[r2SCAN+rVV10] bare monoclinic WO3(001), reaction MoO2Cl2 → MoO2Cl* + Cl* (dissociative adsorption), 1.08 nm² cell: net Bader charge of the reacting W atom at the saddle point = 3.13 e, net Bader charge of the reacting O atom at the saddle point = -1.05 e, net Bader charge of the reacting Mo atom at the saddle point = 2.60 e, net Bader charge of the reacting Cl atom at the saddle point = -0.60 e
[r2SCAN on HSE06 geometries] GaN (gallium nitride), phosphorus-hydrogen pair (P_N–H_i), q = 0, S = 1/2, approximate Cs symmetry (remark: this charge is never the stable one): sum of Ga atomic spin populations = 0.26 electrons, sum of H atomic spin populations = 0.35 electrons, sum of N atomic spin populations = 0.24 electrons, sum of P atomic spin populations = 0.15 electrons
[HSE06 on r2SCAN geometries] amorphous In-Zn oxide (In:Zn = 1:5), O atom (bonded to 2 In and 2 Zn; 2.74 Å from the defect) at an O vacancy (charge +2; the missing O was bonded to 3 In and 2 Zn; nearest metals In at 2.5 Å, In at 2.5 Å, Zn at 2.5 Å, In at 2.6 Å and Zn at 2.7 Å) (remark: such values missed their lab check; a learned potential made the glass): ¹⁷O QCC (C_Q) = 4.07 MHz
[r2SCAN+rVV10] uncovered (111) face of copper, surface Cu atom (bonded to 9 Cu, and to Cl of the adsorbate; 0.2 Å above the adsorbate-free surface's top heavy atom; one of 2 alike) beside intact adsorbed ZnCl2, 1.14 nm⁻² coverage (remark: at best metastable, as a reacted form is lower): smallest bonded Cu–Cu distance = 2.53 Å, longest Cu-Cu bond distance = 2.62 Å, distance from surface Cu to the bonded Cl atom of the adsorbate = 2.42 Å